{"formula": "YAlGe", "sg": "I4/mmm", "case": "Zn substituting for Al, 1 in 10", "xc": "DFT (PBEsol)", "density of states within about 0.4 eV of the Fermi level [states/eV per atom]": 0.399}
{"formula": "Mg3S5Te3Zn5", "sg": "P3m1, trigonal", "case": "neutral Zn vacancy (site 4 of 5), supercell size: 48 atoms, reference: pure elements", "xc": "SevenNet-0 (machine-learned potential)", "defect formation energy [eV]": 2.3}
{"formula": "PtSe2", "sg": "R-3m", "case": "sheet, 2 layers", "xc": "HSEsol", "calculated smallest direct gap [eV]": 1.752}
{"formula": "CdMgTe3Zn", "sg": "Imm2, orthorhombic", "xc": "DFT-LDA", "mean electron mass [electron masses]": 0.09}
{"formula": "Al3Au2HfPtZr2", "sg": "Amm2, orthorhombic", "case": "Au-site Ag, 12.5% Ag doping", "xc": "r2SCAN meta-GGA", "lattice constant a [Å]": 4.110, "lattice constant b [Å]": 11.68, "lattice constant c [Å]": 6.795, "mean distance from the doped site to its 9 nearest neighbours [Å]": 2.811, "change in volume per atom [%]": 0.054}
{"formula": "dihafnium silicide", "sg": "I4/mcm, tetragonal", "case": "Si-site Pd, 1 of 8 replaced", "xc": "DFT (PBEsol)", "density of states within about 0.4 eV of the Fermi level [states/eV per atom]": 0.652}
{"formula": "CdTe3Zn2 (010)", "sg": "Imm2, orthorhombic", "case": "slab thickness = 13.2 Å", "xc": "r2SCAN meta-GGA", "ionization potential [eV]": 5.5}
{"formula": "Cs2H4Ni (100)", "sg": "I4/mmm, tetragonal", "case": "slab thickness = 15.2 Å", "xc": "HSE06 hybrid DFT", "calculated band gap [eV]": 2.6}
{"formula": "CdMgSSe", "sg": "P3m1, trigonal", "case": "S-site Sb (site 3 of 3), 1 of 9 replaced", "xc": "r2SCAN meta-GGA", "remark": "doubtful", "calculated widest gap near the Fermi level [eV]": 0.829}
{"formula": "HfO5W", "sg": "Cc, monoclinic", "case": "W-site Ta, 1 of 4 replaced", "xc": "r2SCAN meta-GGA", "net spin moment of the cell [μB]": 1, "largest spin moment on one atom [μB]": 0.581}
{"formula": "RuSiY", "sg": "P4/nmm, tetragonal", "case": "neutral Si vacancy, supercell size: 24 atoms, reference: pure elements", "xc": "MACE-MPA-0 (machine-learned potential)", "defect formation energy [eV]": 3.5}
{"formula": "As2PtRb4 (11-20)", "sg": "R-3m, rhombohedral", "case": "slab thickness = 14.5 Å", "xc": "r2SCAN+SOC", "electron affinity [eV]": 2.1}
{"formula": "Ge5Si2Sn", "sg": "Pmm2, orthorhombic", "xc": "MS0", "calculated widest gap near the Fermi level [eV]": 0.352, "calculated gap between filled and empty levels [eV]": 0.352}
{"formula": "HgS4Te2Zn5", "sg": "R3, rhombohedral", "case": "neutral Zn vacancy (site 1 of 3), supercell size: 24 atoms, reference: pure elements", "xc": "MACE-MPA-0 (machine-learned potential)", "defect formation energy [eV]": 2.6}
{"formula": "RhSi2Ti2 (100)", "sg": "P4/mbm, tetragonal", "case": "slab thickness = 6.1 Å", "xc": "HSE06 hybrid DFT", "density of states within about 0.2 eV of the Fermi level [states/eV per atom]": 0.555}
{"formula": "zinc telluride (100)", "sg": "P42/mnm, tetragonal", "case": "slab thickness = 7.4 Å", "xc": "r2SCAN meta-GGA", "surface energy [J/m²]": 0.1, "lab value": "ZnTe (F-43m): surface energy = 0.56 J/m² ((110) face, fracture energy, fracture experiments)"}
{"formula": "AgCuIn8Ni2 (110)", "sg": "P422, tetragonal", "case": "slab thickness = 9.3 Å", "xc": "r2SCAN+rVV10", "surface energy [J/m²]": 0.8}
{"formula": "NTiV (11-20)", "sg": "P3m1, trigonal", "case": "slab thickness = 5.8 Å", "xc": "optB88-vdW", "density of states within about 0.2 eV of the Fermi level [states/eV per atom]": 0.798, "spin polarisation near the Fermi level [%]": 4.08, "largest spin moment on one atom [μB]": 0.901}
{"formula": "Ba2Ga6IrRu", "sg": "Fm-3m, cubic", "case": "Ru-site Au, 1 of 4 replaced", "xc": "MS-B86bl", "remark": "doubtful: it includes the strain energy of another functional's geometry", "substitution energy [eV]": 0.3}
{"formula": "strontium iron niobate", "sg": "P21/c, monoclinic", "xc": "r2SCAN meta-GGA", "remark": "not the ground state", "volume [Å³ per atom]": 13}
{"formula": "CN4VW4", "sg": "P3m1, trigonal", "case": "neutral W vacancy (site 4 of 4), cell size N_atoms = 40", "xc": "rev-vdW-DF2", "density of states within about 0.4 eV of the Fermi level [states/eV per atom]": 0.347}
{"formula": "Y2CBr2", "sg": "R-3m", "case": "sheet, 3 layers", "xc": "r2SCAN+D3(BJ)-ATM", "electron affinity [eV]": 4.7}
{"formula": "Ga2TeSe", "case": "neutral Se vacancy in a sheet, 32-atom cell", "xc": "r2SCAN meta-GGA", "ionization potential [eV]": 5.4}
{"formula": "Na3TaS4", "sg": "I-42m", "case": "Ru substituting for Ta, 1 in 5", "xc": "r2SCAN+rVV10", "net spin moment of the cell [μB]": 1, "largest spin moment on one atom [μB]": 0.507}
{"formula": "Co3Ni3Pt (0001)", "sg": "P63/m, hexagonal", "case": "slab thickness = 6.1 Å", "xc": "EAM (force field)", "surface energy [J/m²]": 2.1}
{"formula": "BaAlSnH", "sg": "P3m1", "case": "(11-20) surface, 6.9 Å film", "xc": "HSE06 hybrid DFT", "calculated band gap [eV]": 0.4}
{"formula": "Pt3S2Se3Te", "case": "ultrathin sheet", "xc": "HSE06 hybrid DFT", "remark": "doubtful", "ionization potential [eV]": 6.0}
{"formula": "scheelite calcium tungsten oxide", "case": "Ca-site Ru, 25% Ru doping", "xc": "mBJ", "net spin moment of the cell [μB]": 4, "largest spin moment on one atom [μB]": 3.372}
{"formula": "Ag2O4SiZn (100)", "sg": "I-4, tetragonal", "case": "slab thickness = 7.4 Å", "xc": "r2SCAN meta-GGA", "ionization potential [eV]": 6.5}
{"formula": "Se6TaTe2W3", "sg": "Pmm2, orthorhombic", "xc": "HSE12s", "density of states within about 0.4 eV of the Fermi level [states/eV per atom]": 0.180}
{"formula": "PdTa", "sg": "P4/nmm, tetragonal", "case": "Pd-site Lu, 1 of 16 replaced", "xc": "optB88-vdW", "density of states within about 0.4 eV of the Fermi level [states/eV per atom]": 0.727}
{"formula": "Cd3S2Se", "sg": "P63mc, hexagonal", "case": "neutral interstitial F, supercell size: 36 atoms, reference: pure elements", "xc": "r2SCAN meta-GGA", "defect formation energy [eV]": -1.5}